tetragonal As2CaIr4Zn2 (space group No. 139); DFT (r2SCAN); compression modulus 151 GPa
VCuAl (space group P63/mmc); DFT (r2SCAN); compression modulus 127 GPa
orthorhombic CuPb4Rb3 (space group No. 59); r2SCAN+rVV10; compression modulus 16 GPa
Ag2Pb3Se4 (space group R-3m); r2SCAN+rVV10; compression modulus 59 GPa